Computed values

hexagonal Al1 Ge1 Mg4 Pt2 [P-6m2, no. 187] by r2SCAN => elastic constant (C11) 214 GPa, elastic constant (C12) 97.1 GPa, elastic constant (C13) 32.5 GPa, elastic constant (C33) 165 GPa, elastic constant (C44) 55.5 GPa
Tl(IO3)3 [R-3] by r²SCAN+rVV10 => field gradient Vzz (Tl) 2.81 ×10²¹ V/m², field gradient's asymmetry (Tl) 0.00, field gradient Vzz (I) -56.9 ×10²¹ V/m², field gradient's asymmetry (I) 0.18, quadrupole coupling size (I) 946 MHz, highest NQR line (I) 282 MHz
tetragonal F8 Gd1 Na1 Pd2 [I422, no. 97] by r2SCAN => magnetic moment 0.6 μB/atom
rhombohedral Ba1 Fe7 Mn1 O24 Sr7 [R3m, no. 160] by r²SCAN+U => magnetisation 0.79 T, spin polarisation at Fermi level 54 %
rhombohedral O8 Ra3 Ta2 [R-3m, no. 166] by r2SCAN => energy above hull 22 meV/atom, cohesive energy 6.48 eV/atom, density 8.04 g/cm³, formation energy with spin-orbit coupling -3.165 eV/atom
Na5LuMo4O16 [I41/a] by r2SCAN => bulk over shear modulus 2.34, longitudinal sound speed 4.61 km/s, transverse sound speed 2.40 km/s, mean sound speed 2.69 km/s, Debye temperature 333 K, minimum lattice thermal conductivity 0.91 W/(m K)
ZnMnIn2Br6 [P1] by r²SCAN+U+rVV10 => computed least direct gap 3.51 eV
tetragonal Br4 Fe1 Na1 [P-42c, no. 112] by r²SCAN+U+rVV10 => energy above hull 74 meV/atom, density 3.16 g/cm³